DFT results

PET-OMat-S (machine-learned potential) predicts that PdCdIn4 (space group P4/mmm) has a bulk modulus of 27 GPa.